DFT-PBEsol predicts that wurtzite ZnO with Mg on 33.3% of the cation sites ((0001) film at -2% biaxial strain, one quasi-random Zn32Mg16O48 cell) (remark: not checked against measurements) has a piezoelectrically stiffened longitudinal sound velocity along the c axis of 7.16 km/s.
HSE06-D3//r2SCAN+rVV10 gives EtI adsorbed on amorphous Al2O3 with 7.2 OH per nm² (coverage 0.90 per nm², intact) (remark: not checked against measurements; one small patch, and a learned potential made the glass; the surface is metastable, as it has a lower form) an E<sub>ads</sub> (negative for stable adsorption) of -0.77 eV.